optB88-vdW on rev-vdW-DF2 geometries predicts that an ordered monolayer of the thiol C12H23F3S (R-SH → RS* + ½ H2, R = 12,12,12-trifluorododecyl) on clean Cu(100) (3.16 molecules per nm², 1 per cell) (remark: not checked against measurements; without the metal adatoms that real thiolates bind) has a SAM formation energy per molecule vs the unfunctionalized surface and gas-phase precursor (negative if exothermic) of -2.80 eV.
DFT (PBEsol) predicts that the tetragonal polymorph of Hf$_{0.5}$Zr$_{0.5}$O$_{2}$ (P42/nmc) with silicon replacing 6.25% of the host cations (clamped to the polar phase's (001) plane at +2% biaxial strain, in its own lowest orientation, one quasi-random Hf15Zr15Si2O64 cell) (remark: not checked against measurements; the tetragonal cell is distorted, and is tetragonal only on average) has a one third of the trace of the optical dielectric tensor of 5.08.
r2SCAN+rVV10//rev-vdW-DF2 predicts that the reaction SiH2SiH2* → 2 SiH2* on Si-terminated MnP-type RhSi(011) (axes b < a < c) (remark: not checked against measurements) has a surface reaction energy ΔE, each adsorbate in its own cell of -0.28 eV.
rev-vdW-DF2 gives CH$_{3}$CNHCH on the (111) surface of iridium a net QTAIM charge on the adsorbate of -0.04 e, a work function change upon adsorption at one adsorbate per 1.03 nm² of -1.32 eV and an upper end of the adsorbate's harmonic vibrational spectrum of 3374 cm-1.
LAK on r2SCAN geometries predicts that an O atom (bonded to 2 In and 1 Zn; to 2 In and 2 Zn without the defect; 2.73 Å from the defect) at an O vacancy holding two H (charge +2; as one H on metal and a hydroxyl; the missing O was bonded to 3 In; nearest metals In at 2.1 Å, In at 2.5 Å, Zn at 2.8 Å, In at 2.9 Å and Zn at 3.4 Å) in non-crystalline In–Ga–Zn oxide with [In]:[Ga]:[Zn] = 4:2:3 (remark: such values missed their lab check; a learned potential made the glass) has a ¹⁷O NMR quadrupolar coupling parameter C_Q of 3.75 MHz.
r2SCAN meta-GGA predicts that an unsupported Ø 0.45 nm nanowire with [010] axial orientation, made of TiSi in Pnma (4 atoms per repeat, as Ti2Si2, 300 K, current along the wire) (remark: not checked against measurements; a lower magnetic state may have been missed; magnetic here, unlike the bulk, perhaps spuriously) has a ballistic conductance of 1.96 G₀, a specific ballistic conductance G$_{b}$/A of 0.935 ×10¹⁵ S/m², a ballistic conductance per area normalized to the bulk value of 3.72, a σ/σ$_{bulk}$ (same constant τ) of 4.86 and a G↑/(G↑ + G↓) in the ballistic limit (↑ = majority spin) of 49 %.
r2SCAN on r2SCAN+rVV10 geometries predicts that one H2 molecule in amorphous GeS2 (at one cell's bottleneck, centred 2.27 Å from the nearest atom of the undisturbed glass, closest contact H to S 2.56 Å) (remark: not checked against measurements; a learned potential made the glass; the top is approximate, as no saddle converged) has an activation energy of permeability (peak of the lowest-barrier path across the glass, gas-phase reference) of 0.39 eV and an overall diffusion barrier along the optimal minimum-energy path (MEP) through the glass, referenced to the lowest-energy site of 0.43 eV.
DFT-LDA gives wurtzite GaN with Y on 8.33% of the cation sites ((0001) film at 0% biaxial strain, one quasi-random Ga44Y4N48 cell) (remark: not checked against measurements) a piezoelectrically stiffened longitudinal sound velocity along the c axis of 7.52 km/s.
a collision-limit estimate on PBE0-D3(BJ) gives the gas-phase reaction W(OMe)5 → W(OMe)4 + OMe (remark: not checked against measurements) a log10 of an upper bound on the high-pressure rate constant in s⁻¹ at 200 °C of -15.0, a log10 of an upper bound on the high-pressure rate constant in s⁻¹ at 300 °C of -9.2 and a log10 of an upper bound on the high-pressure rate constant in s⁻¹ at 400 °C of -5.2.
rev-vdW-DF2 gives the band of the bend of OH bonded to Ru and Si (one mode per cell) at the reacting site after the step O-H* + RuCp2 → O-Ru(C5H5)* + CpH on (101)-oriented alpha-cristobalite SiO$_{2}$ with 4.9 Q3 Si-OH surface sites per nm² (1.6 nm² cell) (remark: not checked against measurements; the product may have lower forms) an out-of-plane IR intensity per cell of 0.3 km/mol.
HSE06 on r2SCAN geometries gives a Zn atom (bonded to 4 O; 3.17 Å from the defect) at an O vacancy holding two H (charge 0; as two H on metals; the missing O was bonded to 2 In and 1 Zn; nearest metals In at 2.0 Å, In at 2.4 Å, Zn at 3.2 Å, Ga at 3.3 Å and Ga at 3.6 Å) in non-crystalline InGaZnO$_{4}$ (remark: such values missed their lab check; a learned potential made the glass) a ⁶⁷Zn NMR quadrupolar coupling parameter C_Q of 36.6 MHz.
r2SCAN+rVV10//rev-vdW-DF2 predicts that a CCHCHCC surface species on ScSi(010) with Sc and Si in the topmost layer (axis lengths c < a < b) (remark: the same calculation in rev-vdW-DF2 missed its lab check) has an E$_{form}$ using CH$_{4}$ gas and H$_{2}$ gas as references of 7.58 eV.
ωB97M(2)//PBE0-D3(BJ) predicts that the gas-phase reaction TeFCl → TeCl + F (remark: spin-orbit coupling is treated only roughly) has a BDE at 298 K of 343.4 kJ mol⁻¹.
transition-state theory on rev-vdW-DF2//r2SCAN+rVV10 predicts that the reaction O-H* + Hf(NMe2)4 → O-Hf(NMe2)3* + HNMe2 (Hf(NMe2)4 = tetrakis(dimethylamido)hafnium) at a full inhibitor layer of (dimethylamino)trimethylsilane (bound by SiMe3(NMe2) + H* → SiC3H9* + C2H7N; 3.4 per nm²), less one molecule per cell, on amorphous TiO$_{2}$ film surface with an areal OH density of 4.1/nm² (1.46 nm² cell, gas at 10 Pa) (remark: not checked against measurements; one patch of a glass that a learned potential made; with estimated vibrations) has a k$_{B}$ T² d ln k/dT for the reaction from the adsorbed state at 250 °C of 0.07 eV, a log10 of the rate constant from the adsorbed state in s⁻¹ at 250 °C of 8.5, a log10 of the reverse rate constant in s⁻¹ at 250 °C of 4.2 and a log10 of the reaction probability at 250 °C of -3.9.
RPBE on rescaled r2SCAN geometries predicts that an unsupported (112) film with a thickness of 1.14 nm, made of Al$_{3}$Ti in I4/mmm (D022 structure, 5 atomic layers, 300 K, current along [1-10]) (remark: not checked against measurements; functionals differ widely on its moments) has a ballistic electrical conductance per unit transverse length of 5.36 G₀/nm, a specific ballistic conductance G$_{b}$/A of 0.359 ×10¹⁵ S/m², a ballistic conductance per area normalized to the bulk value of 0.749 and a σ/σ$_{bulk}$ (same constant τ) of 0.432.
HSE06-D3//r2SCAN+rVV10 gives AlMe2Cl adsorbed on AlN(0001), with NH2 on three in four of the top Al atoms and NH3 on the rest (coverage 1.00 per nm², intact) (remark: not checked against measurements; the slab has an unscreened polarization field) an E$_{ads}$ (vs. ½ [AlMe2Cl]2) of -0.76 eV.
r2SCAN meta-GGA predicts that an O atom (bonded to 4 In; 3.93 Å from the defect) at an O vacancy (charge 0; the missing O was bonded to 4 In; nearest metals In at 2.0 Å, In at 2.1 Å, In at 2.3 Å, In at 2.4 Å and In at 3.5 Å) in amorphous oxide of In and Zn in the atomic ratio 5:1 (remark: such values missed their lab check; a learned potential made the glass; it may ionize in a larger cell) has a ¹⁷O NMR quadrupolar coupling parameter C_Q of 2.78 MHz and a quadrupolar asymmetry parameter η$_{Q}$ of 0.36.
DFT (PBEsol) gives pseudomorphic Ni on Ir(100) (remark: the same calculation in r2SCAN+rVV10 missed its lab check on wetting) a layer 1 addition energy per atom, relative to the equilibrium bulk metal (negative: wets) of -0.33 eV, a ΔE per atom for adding monolayer 2 from unstrained bulk metal of 0.24 eV, a ΔE per atom for adding monolayer 3 from unstrained bulk metal of 0.06 eV, a Δγ for the first monolayer, bulk-metal reference of -0.72 J/m^2, an adsorption energy per atom of the first monolayer, free-atom reference (positive = exothermic) of 5.79 eV and an overlayer-to-subsurface energy difference per atom, E$_{sub}$ − E$_{surf}$, for the first ML capped by one substrate layer of 0.53 eV.
r2SCAN ΔSCF on HSE06 geometries predicts that a Si atom (bonded to 3 O at 1.63 to 1.64 Å and 1 Si at 2.46 Å; 1.4 Å from the defect's centre; 3.8 Å into the amorphous SiO2 from the interface) at an O vacancy (charge 0; 4.0 Å into the amorphous SiO2 from the interface) in a stack of SiO2 on 4H-SiC(11-20) (remark: atoms' shifts narrowly missed their lab check; one small model of the interface; the frozen core made Si's shifts 12% too large in test molecules; includes this model's interface dipole) has a Si 2p core-level shift (CLS) referenced to the average binding energy inside the 4H-SiC with the defect absent of 1.96 eV.
transition-state theory on rev-vdW-DF2//r2SCAN+rVV10 (no better than guessing on published processes) predicts that the initial uptake of HfCl4 after the inhibitor 2,2,6,6-tetramethyl-3,5-heptanedione (enol) (100 Pa; a full layer wherever it stays) on pristine Cu(111) compared to a-SiO$_{2}$ with a surface OH density of 4.1 per nm² (precursor at 10 Pa) (remark: this method missed its lab check on sticking probabilities; first steps on ideal surfaces, not a film's selectivity; one patch of a glass that a learned potential made; the limits are for a further step that takes 1 s or no time; the slab has a lower form; this approach missed its lab check on selectivity; uptake on Cu(111) may be too high; uptake on SiO2 is rough) has a lower estimate of log10 of the relative uptake rate, Cu(111) vs. SiO$_{2}$, at T = 150 °C of -8.7, a lower estimate of log10 of the relative uptake rate, Cu(111) vs. SiO$_{2}$, at T = 250 °C of -9.8, a lower estimate of log10 of the relative uptake rate, Cu(111) vs. SiO$_{2}$, at T = 350 °C of -10.1, a log10(uptake rate on Cu(111) / uptake rate on SiO$_{2}$) at 150 °C, upper limit of 0.1, a log10(uptake rate on Cu(111) / uptake rate on SiO$_{2}$) at 250 °C, upper limit of 0.4 and a log10(uptake rate on Cu(111) / uptake rate on SiO$_{2}$) at 350 °C, upper limit of 0.9.
CCSD(T)//ωB97X-D3(BJ) predicts that gaseous Al(OH) (name: hydroxoaluminium) (remark: not checked against measurements) has a vertical ionization energy of 9.07 eV and an adiabatic ionization potential of 8.97 eV.
r2SCAN-D4//ωB97X-D3(BJ) gives the gas-phase dissociative electron attachment e⁻ + InCl(NEtMe) → In(NEtMe)⁻ + Cl (remark: not checked against measurements) a thermodynamic threshold energy at 0 K of 2.38 eV.
harmonic transition-state theory on RPBE//rev-vdW-DF2 predicts that the bond-breaking step that turns adsorbed CH$_{2}$N into adsorbed HCN plus hydrogen adatom on Al/Co-terminated CoAl(110) (remark: may include the slab's own magnetism) has a decadic logarithm of the forward rate coefficient in s⁻¹ at 200 °C of 5.7, a decadic logarithm of the forward rate coefficient in s⁻¹ at 300 °C of 7.0, a decadic logarithm of the forward rate coefficient in s⁻¹ at 400 °C of 8.0 and a log₁₀(k_−1/s⁻¹), reverse step, per site with θ = 1 for each reacting adsorbate, T = 300 °C of 3.2.
r2SCAN+rVV10 on r2SCAN geometries predicts that interstitial Mo in amorphous La$_{2}$O$_{3}$ (charge +1, Fermi level at mid-gap, mean over cells' lowest sites) (remark: not checked against measurements; a learned potential made the glass; charge or spin leaves the guest in some cells; the glass settled further in some cells) has an E$_{sol}$ (ref. bulk Mo) of 2.12 eV and a solution energy relative to an isolated Mo atom of -3.87 eV.
PW6B95-D3(BJ)//ωB97X-D3(BJ) predicts that the gas-phase ligand exchange SiHCl3 + BH3 → SiH2Cl2 + BH2Cl (remark: not checked against measurements) has a H(TS) − H(separated reactants) at 298 K on the singlet (S = 0) surface of 35.2 kJ mol⁻¹.
r2SCAN-D4//ωB97X-D3(BJ) gives the gas-phase dissociative electron attachment e⁻ + ZnMe(OSiH3) → ZnMe + SiH3O⁻ (remark: not checked against measurements) a thermodynamic threshold energy at 0 K of 1.41 eV.
B3LYP-D4/C-PCM predicts that the third transition state in the aqueous cleavage of the Si-O bond of Si(OSiH3)(OH)2-OSiH3 (a cluster model of SiO2) by HF with H3PO4 (3 further explicit waters, etchant at 1 mol/L, its parts already together, associative path; at this point: Si-O breaks) has a Si–O distance to the leaving group of 2.232 Å and a modulus of the imaginary frequency ω$_{i}$ of 129 cm-1.
RPBE predicts that diffusion of the pair of substitutional S and a vacancy on Al sites along the Σ5 (210)[001] symmetric tilt grain boundary in L12 Al3Sc (remark: not checked against measurements) has a ΔE$_{m}$ ([001]) of 1.21 eV, a ΔE$_{m}$ ([1$\bar{2}$0]) of 1.32 eV, a lowest-direction migration energy relative to bulk of -0.02 eV and a migration barrier in the easiest direction minus the bulk's, plus the segregation energy of -2.08 eV.
rev-vdW-DF2//r2SCAN+rVV10 gives H$_{2}$S on C-type (bixbyite) In$_{2}$O$_{3}$(111) after fluorination to 3.4 bridging F per square nanometre (coverage 0.56 per nm², reacted: split into SH (on In) and H (on O), 1 S-H bond opened) (remark: not checked against measurements; other products may be lower) an adsorption energy with surface reaction, referenced to the gas-phase molecule (exothermic negative) of -0.88 eV.
DD-PBE0 on HSE06 geometries predicts that the point defect $\mathrm{v_{Hf}}$ in HfZrO$_{4}$ in Pc (polar orthorhombic phase, Hf and Zr in alternate (001) planes, charge -1, spin 1/2, about C1 symmetry, nucleus: Zr with 7 O at 1.98 to 2.29 Å, 4.63 Å from the atom with the most spin) (remark: the state is in doubt; the isotropic part lacks core polarization) has an anisotropic component (A∥ − A$_{iso}$)/2 of the ⁹¹Zr hyperfine tensor of -0.69 MHz.
r2SCAN-D4/SMD//B3LYP-D4 gives the aqueous Si(OSiH$_{3}$)F$_{2}$-OSiH$_{3}$ + H$_{2}$PO$_{4}$⁻ reaction (Si–O cleavage, SiO$_{2}$ cluster model) (3 further explicit waters, etchant at 1 mol/L, an alternative to the lowest path found, associative path) (remark: this method missed its lab check) an effective activation Gibbs energy at 25 °C (maximum rise above the lowest preceding minimum, reactants included) of 39.9 kJ mol⁻¹.
r2SCAN meta-GGA predicts that polar o-HfO$_{2}$ co-doped with cation-site Gd (3.12%) and anion-site F (1.56%) (stress-free, one quasi-random Hf31GdO63F cell, single domain, axis 1 the long one and 3 along the polarization as counted from fluorite) (remark: not checked against measurements) has an elastic modulus C11 of 378 GPa, an elastic modulus C22 of 410 GPa, an elastic modulus C33 of 402 GPa, an elastic modulus C23 of 133 GPa, an elastic modulus C13 of 110 GPa and an elastic modulus C12 of 146 GPa.